With r2SCAN+rVV10 (on a learned potential's structures, which DFT didn't relax again where its forces were small, with any size correction from that potential's own relaxations), we obtain for Ag3 Cl2 I1 (#63) (ion: Ag, by: vacancy, directions: 1) an Ag vacancy migration barrier of 0.03 eV.